First-principles data

Co$_{3}$PdSb$_{4}$ [P6$_{3}$/mmc] / r²SCAN / formation energy: -0.1 eV/atom
CsBeVS3 [Cmcm] / HSE06 / formation energy: -1.3 eV/atom
Sc$_{2}$SiSe$_{5}$ [Imm2] / r2SCAN+rVV10 / formation energy: -1.4 eV/atom
InAlNbSe$_{5}$ [P1] / r2SCAN+rVV10 / formation energy: -0.8 eV/atom
Cr$_{2}$SiBi [P4/nmm] / r2SCAN+rVV10 / formation energy: 0.0 eV/atom
HfTi$_{2}$O$_{6}$ [P321], non-spin-polarized / r2SCAN+rVV10 / formation energy: -3.5 eV/atom
ordered Sr$_{0.4}$Ca$_{0.6}$O [R-3m] / r²SCAN / formation energy: -3.1 eV/atom
Au$_{6}$AlP$_{3}$ [C2], non-spin-polarized / r2SCAN+rVV10 / formation energy: -0.1 eV/atom
Ca3MnAsF5 [P63mc] / r2SCAN+U / formation energy: -3.3 eV/atom
Rb$_{10}$MnGa$_{3}$Al$_{6}$O$_{20}$(OH)$_{4}$ [P1] / r2SCAN+rVV10 / formation energy: -2.3 eV/atom
CoWO3(CO3) [P21/c] / r2SCAN+U / formation energy: -1.8 eV/atom
Bi2CuCoO6 [P1] / r2SCAN+U+rVV10 / formation energy: -1.2 eV/atom